First-principles data

Q: What does PBE give for ferrite (Fe)?
A: The density of states within about 0.2 eV of the Fermi level is 0.969 states/eV per atom, the mean Fermi velocity is 3.976 10⁵ m/s, the spin polarisation near the Fermi level is 46.42 % and the largest spin moment on one atom is 2.166 μB.
In experiments on it, the ordered moment is 2.22 μB (bcc, for Fe, polarised neutron diffraction).

Q: What does PET-OMat-S (machine-learned potential) give for WMoN2 [Pmm2]?
A: The volume is 10.3 Å³/atom.

Task: estimate the PBE result for Co5Cu3 [P-6m2].
Answer: volume 11.3 Å³/atom

Q: What does r²SCAN give for Sn2S3Se [Imm2] (+2.4% uniaxial deformation along [100], cell otherwise fixed) (remark: doubtful)?
A: The hole mass (harmonic mean over directions) is 0.946 m_e.